Simulation summary

amorphous InGaZnO4 (a-InGaZnO4), O atom (bonded to 1 In, 2 Ga and 1 Zn; 3.50 Å from the defect) at interstitial H (charge +1; as a hydroxyl; nearest metals Zn at 2.2 Å, Zn at 2.4 Å, Zn at 2.7 Å, In at 2.7 Å and In at 2.9 Å) by HSE06 on r2SCAN geometries (remark: such values missed their lab check; a learned potential made the glass; the sign means little, as η is near 1) -> oxygen-17 quadrupolar coupling C_Q -3.73 MHz